A Sb–Zn defect pair (Sb_Sn–Zn_Sn) in rutile O2Sn (charge +1, spin 1, about C1 symmetry, nucleus: Sb with 6 O at 1.94 to 2.03 Å, part of the defect, 4.97 Å from the atom with the most spin) was studied in DD-PBE0 on HSE06 geometries, where its electric quadrupole coupling eQV_zz/h of the antimony-121 nucleus equals -90.8 MHz and its net spin within the atom's Voronoi cell equals 0.000 electrons.